{"compound": "orthorhombic VTiTaC3", "space_group": "Imm2, #44", "method": "WC", "remark": "doubtful: it includes the strain energy of another functional's geometry", "ΔHf [eV per atom]": -0.72}
{"compound": "monoclinic Cd4Te2SSe", "space_group": "Cm, #8", "method": "PET-MAD-S 1.6 (machine-learned potential)", "ΔHf [eV per atom]": -0.66}